crystal; space group; system; method; remark; hole mass (harmonic mean over directions) [m_e]
Ca3SO6; Cmcm; at 2 GPa; LDA; doubtful; 1.451
ordered inverse spinel Mg2TiO4; -; (001) plane strained biaxially by -4.5%; LDA; doubtful; 1.784